DFT results

MgCdO2 (space group R-3m), vacancy on the oxygen sublattice, in the growth that favours it most by r2SCAN with HSE06 band edges (remark: further charges may be stable) -> formation energy with Fermi level in mid gap 0.25 eV
orthorhombic Y2W3O12(100), O termination above O and WO, from the bulk band edges by HSE06 -> electron affinity 3.09 eV
Sr3Mg2Cu2As4 (space group P-3m1), substitutional carbon on the arsenic site, site 2d at 1/3 2/3 0.61 by DD-RSH-CAM -> transition level above valence band (0/-1) 0.02 eV, transition level below conduction band (0/-1) 1.12 eV
cubic BaSnO3 (space group Pm-3m), O vacancy by r2SCAN with HSE06 band edges (remark: further charges may be stable) -> transition level above valence band (+2/+1) 2.32 eV, transition level below conduction band (+2/+1) 0.19 eV, transition level above valence band (+1/0) 2.47 eV, transition level below conduction band (+1/0) 0.04 eV
Sr2InTaO6 (space group C2/m), substitutional tin on the indium site by r2SCAN with HSE06 band edges -> unpaired electrons (charge +1) 0.00, unpaired electrons (charge 0) 1
Gd11Y5O24 (space group C2), neutral O vacancy, site 4c at 0.1 0.35 0.99, O-rich by r²SCAN -> unrelaxed formation energy 6.99 eV, change of net moment 0.0 μB
ThSi2-type YSi2, dilute substitutional boron on the silicon site by r²SCAN (remark: with a chemical potential of 0.0 eV for the replaced atom) -> heat of solution from its element 0.09 eV
AgIn3P2Te2 (space group P-4m2), F on Te's site, in the growth that favours it most by r2SCAN+rVV10 with HSE06 band edges (remark: further charges may be stable) -> formation energy with Fermi level at valence band top (charge +1) 0.65 eV, formation energy with Fermi level at valence band top (charge -1) 1.98 eV
rutile SnO2 (space group P42/mnm), Al on Sn's site next to F on O's site by HSE06 (remark: shallow levels aren't counted) -> highest stable charge 1 e, lowest stable charge 0 e
MoPt2Si3(001) (space group Pmc21), 2 Si termination above MoPt2 by r²SCAN -> work function 4.96 eV
CuGa2S4(100) (space group P-42m), half a layer of Ga termination above 2 S by r²SCAN -> work function 6.00 eV
Hf4C3N (space group R-3m), (0001) surface, ending in half a plane of N over Hf by r²SCAN -> surface energy 3.04 J/m2
NaBeB3O6(010) (space group Pna21), O termination above Be by r²SCAN -> theoretical gap at face 5.15 eV
Al2CS (space group I-42d), small hole polaron by r²SCAN (remark: no self-trapped carrier was found) -> trapping energy 0.00 eV
InIrF6 (space group C2/m) by HSE06 -> theoretical layer band gap 3.73 eV
Ag3PO4(110) (space group I-42m), half a layer of Ag termination above O, from the bulk band edges by HSE06 -> electron affinity 5.55 eV